Crystal  System  Theory  Remark  Result
C vacancy (V_C) near the SiO2/4H-SiC(1-100) interface  in 4H-SiC, 2.1 Å from interface 2, site coordinated by 4 Si  HSE06 hybrid DFT  one site in one model; this method missed its lab check  Hubbard U of the defect level, U_eff, with q = -1 as the middle charge state 0.27 eV
interface-adjacent O vacancy for o-HfO2(100) on a-SiO2  1.8 Å on the HfO2 (orthorhombic) side of interface 1, site bonded to 3 hafnium atoms  HSE06 hybrid DFT  one site in one model; this method missed its lab check  Hubbard U of the defect level, U_eff, with q = 0 as the middle charge state 1.23 eV; Hubbard U of the defect level, U_eff, with q = -1 as the middle charge state -0.42 eV